First-principles data

amorphous InGaZnO4 of low density (4.75 g/cm³), O atom (bonded to 1 Ga and 2 Zn; 3.79 Å from the defect) at interstitial H (charge +1; as a hydroxyl; nearest metals Zn at 2.4 Å, In at 2.5 Å, Zn at 2.8 Å, Zn at 2.9 Å and Ga at 3.2 Å)
functional: LAK on r²SCAN geometries
remark: such values missed their lab check; a learned potential made the glass; includes a lasting rearrangement of the glass; the sign means little, as η is near 1
¹⁷O NMR quadrupolar coupling parameter C_Q: 3.68 MHz